First-principles data

C10H16O2 (Cc)
functional: r2SCAN+rVV10
m_h* along b: 9.2 m_e
effective hole mass along a direction tilted 3° from the normal to the b–c plane: 11 m_e
effective hole mass along a direction tilted 3° from the c axis: 38 m_e

vanadium pentafluoride (Pnma)
functional: r2SCAN+rVV10
m_h* along b: 11 m_e
hole effective mass along the a axis: 14 m_e

KH2SI (Pmma)
functional: r2SCAN+rVV10
hole effective mass along the c axis: 1.0 m_e
m_h* along b: 1.8 m_e
hole effective mass along the a axis: 12 m_e

C₁₈H₁₄Cl₂N₂O₂ (P-1)
functional: r2SCAN+rVV10
m*_h (32° off [1−11]): 7.2 m_e
m*_h (13° off [10−1]): 13 m_e
m_h* (21° from b*): 23 m_e